Computed values

Q: What does r²SCAN give for GeSi2O6 (space group C2/c)?
A: The volumetric mass density is 2.97 g/cm³, the decomposition energy (negative if stable) is 42 meV/atom and the E_coh per atom is 5.94 eV per atom.

Q: What does r²SCAN give for Ga2GePr2 (space group Cmcm)?
A: The volumetric mass density is 6.84 g/cm³, the decomposition energy (negative if stable) is 2 meV/atom and the N(E_F) is 0.38 per eV per atom.

Q: What does r²SCAN give for Mg4NiSr (space group Pmma)?
A: The volumetric mass density is 2.82 g/cm³, the decomposition energy (negative if stable) is 44 meV/atom, the E_coh per atom is 2.29 eV per atom and the N(E_F) is 0.58 per eV per atom.

Task: estimate the r2SCAN+rVV10 result for alpha-Ga2O3.
Answer: volumetric mass density 6.50 g/cm³, decomposition energy (negative if stable) 6 meV/atom and E_coh per atom 5.06 eV per atom
Experimentally, Ga2O3 (R-3c) has a density of 6.44 g/cm³ (alpha). Experimentally, Ga2O3 (C2/m) has a cohesive energy of 4.94 eV per atom (heats of formation).

Task: estimate the r2SCAN+rVV10 result for BCu2GaSe4 (space group I-4).
Answer: volumetric mass density 5.70 g/cm³, decomposition energy (negative if stable) 30 meV/atom and E_coh per atom 3.90 eV per atom

Q: What does r²SCAN give for Mn3Ni9Ga4 (space group Pm-3m)?
A: The volumetric mass density is 8.56 g/cm³, the decomposition energy (negative if stable) is 23 meV/atom, the E_coh per atom is 4.27 eV per atom and the N(E_F) is 0.61 per eV per atom.

Q: What does r²SCAN give for Hf2TiO6 (space group Pbcn)?
A: The volumetric mass density is 8.08 g/cm³, the decomposition energy (negative if stable) is 22 meV/atom and the E_coh per atom is 7.45 eV per atom.

Task: estimate the rev-vdW-DF2 result for S3Zr (space group P2_1/m).
Answer: volumetric mass density 3.75 g/cm³ and decomposition energy (negative if stable) -102 meV/atom
Experimentally, it has a density of 3.66 g/cm³ (monoclinic, 298 K).

Task: estimate the r2SCAN+rVV10 result for InTe3Y4 (space group Cmmm).
Answer: volumetric mass density 6.01 g/cm³, decomposition energy (negative if stable) 19 meV/atom, E_coh per atom 4.77 eV per atom and N(E_F) 0.39 per eV per atom

Task: estimate the r²SCAN result for Pt3Se2 (space group R32).
Answer: volumetric mass density 13.11 g/cm³, decomposition energy (negative if stable) 242 meV/atom, E_coh per atom 4.50 eV per atom and N(E_F) 0.42 per eV per atom

Q: What does r²SCAN give for CN3Zr4 (space group R-3m)?
A: The volumetric mass density is 7.05 g/cm³, the decomposition energy (negative if stable) is 14 meV/atom, the E_coh per atom is 7.31 eV per atom and the N(E_F) is 0.29 per eV per atom.

Task: estimate the r²SCAN result for CaGa3O7Sm (space group Cmm2).
Answer: volumetric mass density 5.26 g/cm³ and decomposition energy (negative if stable) 37 meV/atom

Task: estimate the r²SCAN result for NiTi3Zn2 (space group P4mm).
Answer: volumetric mass density 6.29 g/cm³, decomposition energy (negative if stable) 44 meV/atom, E_coh per atom 3.87 eV per atom and N(E_F) 0.53 per eV per atom

Q: What does r2SCAN+rVV10 give for Na2CuP (space group Cmcm)?
A: The volumetric mass density is 3.05 g/cm³, the decomposition energy (negative if stable) is -39 meV/atom and the E_coh per atom is 2.94 eV per atom.

Q: What does r²SCAN give for HfNTi (space group Cmmm)?
A: The volumetric mass density is 9.64 g/cm³, the decomposition energy (negative if stable) is 18 meV/atom, the E_coh per atom is 6.70 eV per atom and the N(E_F) is 0.42 per eV per atom.

Task: estimate the r²SCAN result for Ga2O7Sb2Sr (space group R32).
Answer: volumetric mass density 4.77 g/cm³, decomposition energy (negative if stable) 32 meV/atom and E_coh per atom 4.72 eV per atom

Task: estimate the r²SCAN result for Heusler Pd2MnSb (space group Fm-3m).
Answer: volumetric mass density 9.69 g/cm³, decomposition energy (negative if stable) 40 meV/atom, E_coh per atom 3.94 eV per atom and N(E_F) 0.32 per eV per atom

Q: What does rev-vdW-DF2 give for Sr3Ir (space group Cmcm)?
A: The volumetric mass density is 5.38 g/cm³, the decomposition energy (negative if stable) is 3 meV/atom and the N(E_F) is 0.62 per eV per atom.

Task: estimate the r²SCAN result for ZrTi2O (space group Cmmm).
Answer: volumetric mass density 5.69 g/cm³, decomposition energy (negative if stable) -30 meV/atom, E_coh per atom 6.02 eV per atom and N(E_F) 0.58 per eV per atom

Q: What does r²SCAN give for Se4Zr3 (space group Cmmm)?
A: The volumetric mass density is 6.24 g/cm³, the decomposition energy (negative if stable) is 89 meV/atom, the E_coh per atom is 5.37 eV per atom and the N(E_F) is 0.56 per eV per atom.

Q: What does r²SCAN give for In4GeBi2Te (space group I-42m)?
A: The volumetric mass density is 6.28 g/cm³, the decomposition energy (negative if stable) is 8 meV/atom, the E_coh per atom is 2.69 eV per atom and the N(E_F) is 0.01 per eV per atom.

Q: What does r²SCAN give for Cu2SiTe4Zn (space group I-4)?
A: The volumetric mass density is 5.71 g/cm³, the decomposition energy (negative if stable) is 9 meV/atom and the E_coh per atom is 3.11 eV per atom.
In the lab, Cu2SiTe4Zn (tetragonal) shows a density of 5.795 g/cm³ (from X-ray cell).

Q: What does r²SCAN give for GeLiMg (space group Pmmn)?
A: The volumetric mass density is 3.31 g/cm³, the decomposition energy (negative if stable) is 29 meV/atom, the E_coh per atom is 2.72 eV per atom and the N(E_F) is 0.14 per eV per atom.

Q: What does r²SCAN give for CGa3Zr3 (space group Fd-3m)?
A: The volumetric mass density is 7.02 g/cm³, the decomposition energy (negative if stable) is 131 meV/atom, the E_coh per atom is 5.39 eV per atom and the N(E_F) is 0.50 per eV per atom.